Al5W [P6322], (11-20) top surface, current along [1-100], single crystal with fully diffuse surfaces by r²SCAN + a Boltzmann size-effect model (remark: not checked against measurements; its bulk resistivity comes from a calculation that missed its lab check) -> square-wire resistivity at 295 K (5 nm wide) 58.4 μΩ cm, square-wire resistivity at 295 K (10 nm wide) 33.9 μΩ cm, square-wire resistivity at 295 K (20 nm wide) 21.5 μΩ cm
NiAs-type platinum monobismuthide [P63/mmc], (11-20) top surface, current in that plane and perpendicular to [0001], single crystal with fully diffuse surfaces by r²SCAN + a Boltzmann size-effect model (remark: not checked against measurements; its bulk resistivity comes from a calculation that missed its lab check) -> square-wire resistivity at 295 K (5 nm wide) 28.4 μΩ cm, square-wire resistivity at 295 K (10 nm wide) 19.4 μΩ cm, square-wire resistivity at 295 K (20 nm wide) 14.8 μΩ cm
Li2RhGa [F-43m], averaged over orientations, single crystal with fully diffuse surfaces by r²SCAN + spin-orbit coupling + a Boltzmann size-effect model (remark: not checked against measurements; its bulk resistivity comes from a calculation that missed its lab check) -> square-wire resistivity at 295 K (5 nm wide) 26.7 μΩ cm, square-wire resistivity at 295 K (10 nm wide) 17.4 μΩ cm, square-wire resistivity at 295 K (20 nm wide) 12.7 μΩ cm, square-wire resistivity at 295 K (50 nm wide) 9.93 μΩ cm
MgAg2Cd [Fm-3m], averaged over orientations, single crystal with fully diffuse surfaces by r²SCAN + a Boltzmann size-effect model (remark: not checked against measurements; its bulk resistivity comes from a calculation that missed its lab check) -> square-wire resistivity at 295 K (5 nm wide) 22.6 μΩ cm, square-wire resistivity at 295 K (10 nm wide) 13.5 μΩ cm, square-wire resistivity at 295 K (20 nm wide) 8.88 μΩ cm, square-wire resistivity at 295 K (50 nm wide) 6.08 μΩ cm
cubic tin monophosphide, (001) top surface, current in that plane and perpendicular to [110], single crystal with fully diffuse surfaces by r²SCAN + a Boltzmann size-effect model (remark: not checked against measurements; its bulk resistivity comes from a calculation that missed its lab check) -> square-wire resistivity at 295 K (5 nm wide) 28.6 μΩ cm, square-wire resistivity at 295 K (10 nm wide) 18.6 μΩ cm, square-wire resistivity at 295 K (20 nm wide) 13.6 μΩ cm
Cu3Sn [P63/mmc], (11-20) top surface, current along [0001], single crystal with fully diffuse surfaces by r²SCAN + a Boltzmann size-effect model (remark: not checked against measurements; its bulk resistivity comes from a calculation that missed its lab check) -> square-wire resistivity at 295 K (5 nm wide) 23.6 μΩ cm, square-wire resistivity at 295 K (10 nm wide) 14.9 μΩ cm, square-wire resistivity at 295 K (20 nm wide) 10.4 μΩ cm
Ni2Ga3 [P-3m1], (0001) top surface, current along [11-20], single crystal with fully diffuse surfaces by r²SCAN + a Boltzmann size-effect model (remark: not checked against measurements; its bulk resistivity comes from a calculation that missed its lab check) -> square-wire resistivity at 295 K (5 nm wide) 28.3 μΩ cm, square-wire resistivity at 295 K (10 nm wide) 17.2 μΩ cm, square-wire resistivity at 295 K (20 nm wide) 11.5 μΩ cm
beta1-trinickel silicide, (110) top surface, current along [001], single crystal with fully diffuse surfaces by r²SCAN + a Boltzmann size-effect model (remark: not checked against measurements; its bulk resistivity comes from a calculation that missed its lab check) -> square-wire resistivity at 295 K (5 nm wide) 73.7 μΩ cm, square-wire resistivity at 295 K (10 nm wide) 55.5 μΩ cm, square-wire resistivity at 295 K (20 nm wide) 45.7 μΩ cm
YNi4B [P6/mmm], (10-10) top surface, current along [-12-10], single crystal with fully diffuse surfaces by r²SCAN + a Boltzmann size-effect model (remark: not checked against measurements; its bulk resistivity comes from a calculation that missed its lab check) -> square-wire resistivity at 295 K (5 nm wide) 67.9 μΩ cm, square-wire resistivity at 295 K (10 nm wide) 48.6 μΩ cm, square-wire resistivity at 295 K (20 nm wide) 38.5 μΩ cm
Ni3Sn [P63/mmc], averaged over orientations, single crystal with fully diffuse surfaces by RPBE + a Boltzmann size-effect model (remark: not checked against measurements; its bulk resistivity comes from a calculation that missed its lab check) -> square-wire resistivity at 295 K (5 nm wide) 51.1 μΩ cm, square-wire resistivity at 295 K (10 nm wide) 33.3 μΩ cm, square-wire resistivity at 295 K (20 nm wide) 24.3 μΩ cm, square-wire resistivity at 295 K (50 nm wide) 18.9 μΩ cm
Cu3Au-type Mg3In, averaged over orientations, single crystal with fully diffuse surfaces by r²SCAN + spin-orbit coupling + a Boltzmann size-effect model (remark: not checked against measurements; its bulk resistivity comes from a calculation that missed its lab check) -> square-wire resistivity at 295 K (5 nm wide) 25.7 μΩ cm, square-wire resistivity at 295 K (10 nm wide) 16.0 μΩ cm, square-wire resistivity at 295 K (20 nm wide) 11.0 μΩ cm, square-wire resistivity at 295 K (50 nm wide) 8.10 μΩ cm
Cu2As [P4/nmm], (100) top surface, current along [010], single crystal with fully diffuse surfaces by r²SCAN + a Boltzmann size-effect model (remark: not checked against measurements; its bulk resistivity comes from a calculation that missed its lab check) -> square-wire resistivity at 295 K (5 nm wide) 28.2 μΩ cm, square-wire resistivity at 295 K (10 nm wide) 20.1 μΩ cm, square-wire resistivity at 295 K (20 nm wide) 16.0 μΩ cm
TiRe [Pm-3m], (001) top surface, current in that plane and perpendicular to [100], single crystal with fully diffuse surfaces by r²SCAN + a Boltzmann size-effect model (remark: not checked against measurements; its bulk resistivity comes from a calculation that missed its lab check) -> square-wire resistivity at 295 K (5 nm wide) 19.3 μΩ cm, square-wire resistivity at 295 K (10 nm wide) 12.8 μΩ cm, square-wire resistivity at 295 K (20 nm wide) 9.53 μΩ cm
Cr3Si-type trimolybdenum silicide, averaged over orientations, single crystal with fully diffuse surfaces by r²SCAN + spin-orbit coupling + a Boltzmann size-effect model (remark: not checked against measurements; its bulk resistivity comes from a calculation that missed its lab check) -> square-wire resistivity at 295 K (5 nm wide) 31.8 μΩ cm, square-wire resistivity at 295 K (10 nm wide) 22.2 μΩ cm, square-wire resistivity at 295 K (20 nm wide) 17.5 μΩ cm, square-wire resistivity at 295 K (50 nm wide) 14.8 μΩ cm
FeB-type TiSi [Pnma], (001) top surface, current in that plane and perpendicular to [010], single crystal with fully diffuse surfaces by r²SCAN + a Boltzmann size-effect model (remark: not checked against measurements; its bulk resistivity comes from a calculation that missed its lab check) -> square-wire resistivity at 295 K (5 nm wide) 84.6 μΩ cm, square-wire resistivity at 295 K (10 nm wide) 52.6 μΩ cm, square-wire resistivity at 295 K (20 nm wide) 36.2 μΩ cm
Cu2HfIn [Fm-3m], (001) top surface, current in that plane and perpendicular to [110], single crystal with fully diffuse surfaces by r²SCAN + a Boltzmann size-effect model (remark: not checked against measurements; its bulk resistivity comes from a calculation that missed its lab check) -> square-wire resistivity at 295 K (5 nm wide) 40.5 μΩ cm, square-wire resistivity at 295 K (10 nm wide) 25.8 μΩ cm, square-wire resistivity at 295 K (20 nm wide) 18.8 μΩ cm